Calculated properties

[N12] In7P5Sb2 (R3m), neutral phosphorus vacancy (V_{P}) (site 5 of 5), calculated in a cell of 42 atoms: calculated energy gap between occupied and unoccupied states = 0.000 eV